DFT results

Task: estimate the LAK on r2SCAN geometries result for an In atom (neighbours O at 2.07, 2.09, 2.13, 2.14 and 2.24 Å; nearest metal In at 3.01 Å; 5.65 Å from the defect) at an O vacancy (charge +1; the missing O was bonded to 3 In; nearest metals In at 1.9 Å, In at 2.0 Å, In at 2.6 Å, Ga at 2.9 Å and In at 3.1 Å) in low-density amorphous InGaZnO$_{4}$ (5.53 g/cm³) (remark: not checked against measurements; a learned potential made the glass; the isotropic part lacks core polarization; this form is never the stable one in HSE06).
Answer: isotropic ¹¹⁵In hyperfine coupling 21.1 MHz, principal ¹¹⁵In hyperfine value (smallest in size) 19.8 MHz, principal ¹¹⁵In hyperfine value (middle in size) 20.2 MHz and principal ¹¹⁵In hyperfine value (largest in size) 23.3 MHz